Simulation summary

We ran transition-state theory on optB88-vdW//r2SCAN+rVV10 on the reaction O-H* + HfCp(OMe)3 → O-Hf(C5H5)(OMe)2* + MeOH (HfCp(OMe)3 = (cyclopentadienyl)trimethoxohafnium) at a full inhibitor layer of (dimethylamino)trimethylsilane (bound by SiMe3(NMe2) + H* → SiC3H9* + C2H7N; 2.8 per nm²), less one molecule per cell, on OH-terminated amorphous SiO₂ (4.1 OH nm⁻²) (1.45 nm² supercell, gas pressure 10 Pa) (remark: not checked against measurements; one patch of a glass that a learned potential made; the slab has a lower form; with estimated vibrations) and found that its Arrhenius activation energy of the reaction from the adsorbed state (250 °C) is 0.07 eV, its log10 of the rate constant of the reaction from the adsorbed state in s⁻¹ (250 °C) is 8.6, its log10 of the reverse rate constant in s⁻¹ (250 °C) is 8.2, its Arrhenius activation energy of desorption of the gaseous product (250 °C) is 0.53 eV, its log10 of the rate constant of desorption of the gaseous product in s⁻¹ (250 °C) is 11.8 and its log10 of the reaction probability per collision (250 °C) is -1.4.

We ran HSE06 on r2SCAN geometries on an O atom (bonded to 1 In, 1 Ga and 1 Zn; 2.50 Å from the defect) at an O vacancy (charge 0; the missing O was bonded to 2 In and 1 Ga; nearest metals Ga at 1.9 Å, In at 1.9 Å, In at 2.4 Å, Zn at 3.3 Å and Zn at 3.4 Å) in low-density amorphous InGaZnO₄ (4.75 g/cm³) (remark: such values missed their lab check; a learned potential made the glass; the structure isn't a minimum in HSE06) and found that its quadrupole coupling C_Q of ¹⁷O is 5.08 MHz.